{"compound": "cubic elemental rhodium (Rh)", "space_group": "Fm3̄m", "system": "triangular Rh_6 island on the (111) face, unreconstructed, monolayer-high, unfaulted stacking, 6×6 supercell, A-type step edges (square microfacets)", "method": "DFT (PBEsol)", "energy lowering due to structural relaxation [eV]": 0.40, "average bond length in the island [Å]": 2.580, "average height above the clean terrace [Å]": 2.06}